Simulation summary

CsCl-type TiRu by WC -> electronic DOS in a window of about ±0.2 eV centered on the Fermi energy 0.263 states/eV per atom, mean carrier speed at the Fermi energy 6.864 10⁵ m/s
B1 Mn1 N2 (P-3m1), at p = 8 GPa by rev-vdW-DF2 -> electronic DOS in a window of about ±0.2 eV centered on the Fermi energy 0.531 states/eV per atom, spin polarization P close to the Fermi level -34.17 %, max. atomic spin moment ms 0.321 μ_B
Al2 C2 Cr3 Ti1 (P3m1), +2.4% uniaxial deformation along [11-20], cell otherwise fixed by DFT (PBEsol) -> electronic DOS in a window of about ±0.2 eV centered on the Fermi energy 0.617 states/eV per atom, E_strained − E_unstrained 6.957 meV atom⁻¹, tension-positive uniaxial stress 8.045 GPa
Bi1 Hg1 O2 (P21/m) by PBE+D3(BJ) -> electronic DOS in a window of about ±0.2 eV centered on the Fermi energy 0.096 states/eV per atom, energy relative to the P63/mmc phase -149.5 meV atom⁻¹
Ba4 Bi1 Sb1 (I4mm), -1% isotropic strain within the (001) plane by r2SCAN meta-GGA (remark: doubtful) -> electronic DOS in a window of about ±0.2 eV centered on the Fermi energy 0.450 states/eV per atom
C3 N1 Zr4 (R-3m), -0.75% isotropic strain within the (0001) plane by DFT (PBEsol) -> electronic DOS in a window of about ±0.2 eV centered on the Fermi energy 0.176 states/eV per atom, E_strained − E_unstrained 2.513 meV atom⁻¹, average in-plane stress (tensile positive) -4.074 GPa
Ga2 N1 P1 (P3m1), constrained to the Al2NP lattice by PBE+D3(BJ) -> electronic DOS in a window of about ±0.2 eV centered on the Fermi energy 0.076 states/eV per atom
Bi1 Ga1 Zr2 (Amm2) by PW91 -> electronic DOS in a window of about ±0.2 eV centered on the Fermi energy 0.372 states/eV per atom, mean carrier speed at the Fermi energy 3.616 10⁵ m/s
B2 PdAl, at p = 5 GPa by rSCAN -> electronic DOS in a window of about ±0.2 eV centered on the Fermi energy 0.294 states/eV per atom, mean carrier speed at the Fermi energy 10.54 10⁵ m/s
Co1 Ge2 Ni1 (Pmn21) by PW91 -> electronic DOS in a window of about ±0.2 eV centered on the Fermi energy 0.413 states/eV per atom
D022 TiAl3 (I4/mmm) by r2SCAN meta-GGA -> electronic DOS in a window of about ±0.2 eV centered on the Fermi energy 0.403 states/eV per atom, mean carrier speed at the Fermi energy 5.013 10⁵ m/s, energy relative to the C2/m phase -273.9 meV atom⁻¹
L12 Pd3Au (Pm-3m), -2% biaxial strain in the (110) plane by r2SCAN meta-GGA -> electronic DOS in a window of about ±0.2 eV centered on the Fermi energy 1.155 states/eV per atom, E_strained − E_unstrained 9.418 meV atom⁻¹, average in-plane stress (tensile positive) -4.639 GPa